DFT results

Task: estimate the MS2 result for Fe₆PtPd in #225.
Answer: total magnetic moment per atom 2.22 Bohr magnetons per atom

Task: estimate the BEEF-vdW result for AgCo₇ in #187.
Answer: total magnetic moment per atom 1.45 Bohr magnetons per atom

Task: estimate the optB88-vdW result for CoNiSi₂ in #11.
Answer: total magnetic moment per atom 0.08 Bohr magnetons per atom

Task: estimate the r²SCAN result for CrMnPt₄Al₂ in #123 (using the CrMnRh₄Al₂ cell parameters).
Answer: total magnetic moment per atom 1.03 Bohr magnetons per atom

Task: estimate the PBEsol+SOC result for CuFeBi in P4/nmm (+0.8% uniaxial strain along [001]).
Answer: total magnetic moment per atom 0.81 Bohr magnetons per atom

Task: estimate the PBEsol result for AgCrF₅ in #71 (alternating spin-up and spin-down (110) planes).
Answer: total magnetic moment per atom 0.00 Bohr magnetons per atom

Task: estimate the HSE12s result for Tl₂LiMnH₆ in #164 (pressurized to 4 GPa).
Answer: total magnetic moment per atom 0.20 Bohr magnetons per atom

Task: estimate the r²SCAN+rVV10 result for Au₃Ag₄Co₂In₃ in #156.
Answer: total magnetic moment per atom 0.32 Bohr magnetons per atom

Task: estimate the vdW-DF-cx result for C₁₆H₂₈CuN₂O₂ in #15 ((100) in-plane biaxial strain of -2.25%, no out-of-plane cell relaxation).
Answer: total magnetic moment per atom 0.02 Bohr magnetons per atom

Q: What does revPBE0 give for Gd₂CN₂O₂ in #164?
A: The total magnetic moment per atom is 2.00 Bohr magnetons per atom.

Q: What does r²SCAN give for CoAg₆Al in #123?
A: The total magnetic moment per atom is 0.00 Bohr magnetons per atom.

Task: estimate the PBEsol+SOC result for Hf₃TaFe₄ in #123.
Answer: total magnetic moment per atom 0.13 Bohr magnetons per atom